Computed values

DFT-HSE06 run on HgAs2 (Fmmm) (remark: doubtful: it includes the strain energy of another functional's geometry) finished: E_form = 0.34 eV/atom
DFT-PBEsol run on Lu3AlC2F4 (Cm) (remark: doubtful: two programs disagree under PBEsol) finished: V/N = 13.2 Å³ per atom
DFT-r2SCAN run on Sc4Co (I4/m), +0.5% biaxial strain in the (100) plane (remark: without LO-TO splitting) finished: highest phonon wavenumber at q = 0 (without LO–TO splitting) = 234 cm⁻¹
DFT-r2SCAN run on CsRbPtH2 (R3m) finished: V/N = 30.4 Å³ per atom
r2SCAN+D3(BJ) run on Zn4STe3 (Amm2) finished: E_form = -0.60 eV/atom
PET-MAD-S 1.6 (machine-learned potential) run on Ca4GeS5 (I4) finished: minimum optical phonon frequency ω_min at the Γ point (imaginary modes negative) = 63.50 cm⁻¹
DFT-HSE06 run on Ag10PtAu (Fmmm), (100) biaxial strain, ε = -1.5% finished: average DOS within approximately ±0.4 eV of the Fermi level = 0.226 states/eV per atom, energy difference ΔE with respect to the unstrained lattice = 3.313 meV/atom, mean in-plane stress σ_∥ (positive = tensile) = -2.149 GPa
DFT-r2SCAN run on Cs2SrPb2Se4 (C2/m), -1% biaxial strain in the (001) plane finished: unit cell dimension a = 18.90 angstrom, b lattice parameter = 4.314 angstrom, unit-cell parameter c = 9.126 angstrom, density ρ = 5.456 g/cc, avg. NN distance r_NN = 2.989 angstrom, distance from cesium to the closest atom in its first coordination shell = 3.589 angstrom
r2SCAN+rVV10 run on Ti2CuNi3Al2 (P-4m2) finished: average DOS within approximately ±0.2 eV of the Fermi level = 0.675 states/eV per atom
DFT-r2SCAN run on LaLuCu2O2Se2 (P4mm) finished: calculated band-gap energy = 1.48 eV
MACE-MPA-0 (machine-learned potential) run on SrAl2Te4 (I422), (001) biaxial strain, ε = -1.5% finished: V/N = 33.5 Å³ per atom
EAM (force field) run on Zr3PdAu5Al3 (Imm2) (remark: doubtful: the cell and its end members may not have kept one structure) finished: alloy formation enthalpy from the Fm-3m parent compounds ZrAu2Al and ZrPd2Al = 0.429 meV/atom